Crystal & Symmetry & Case & Method & Remark & Result \\
\hline
Cr$_{3}$GaN(100) surface & P-4m2 & - & PET-MAD, on structures that it relaxed and DFT didn't & on the CrGa side of (100), next to Cr & H$_{2}$ dissociation barrier from the adsorbed state, with energies and relaxed structures from a machine-learned interatomic potential 0.26 eV; transition-state energy for H$_{2}$ dissociation (MLIP energies and geometries) -0.35 eV; E$_{ads}$(dissociated H$_{2}$, adjacent fragments, MLIP//MLIP) -0.35 eV \\
Ni7B3 & P63mc & (10-10) surface & PET-MAD, on structures that it relaxed and DFT didn't & on (10−10), next to Ni & H$_{2}$ dissociation barrier from the adsorbed state, with energies and relaxed structures from a machine-learned interatomic potential 0.13 eV; transition-state energy for H$_{2}$ dissociation (MLIP energies and geometries) -0.59 eV; E$_{ads}$(dissociated H$_{2}$, adjacent fragments, MLIP//MLIP) -1.00 eV \\
α-MoSi2 & I4/mmm & (110) surface & PET-MAD, on structures that it relaxed and DFT didn't & on (110), next to Mo & H$_{2}$ dissociation barrier from the adsorbed state, with energies and relaxed structures from a machine-learned interatomic potential 0.30 eV; transition-state energy for H$_{2}$ dissociation (MLIP energies and geometries) -0.39 eV \\
Rh3Zn2Si & Cmmm & (010) surface & PET-MAD, on structures that it relaxed and DFT didn't & on the RhZn side of (010), next to Rh & H$_{2}$ dissociation barrier from the adsorbed state, with energies and relaxed structures from a machine-learned interatomic potential 0.01 eV; transition-state energy for H$_{2}$ dissociation (MLIP energies and geometries) -0.49 eV; E$_{ads}$(dissociated H$_{2}$, adjacent fragments, MLIP//MLIP) -0.69 eV \\